First-principles data

SrZrO3 in the perovskite structure with 1 H_i and 1 Zr-site Y per 8 f.u. (most favorable arrangement found, cell and ions relaxed, space group P1, referred to pseudo-cubic axes a ≤ b ≤ c) was studied in DFT-LDA (remark: not checked against measurements; includes local shifts around the defects), where its mean Zr polar displacement along the a axis equals 0.015 Å, its polar displacement parallel to b averaged over zirconium sites equals 0.009 Å and its average polar displacement of Zr along c equals 0.005 Å.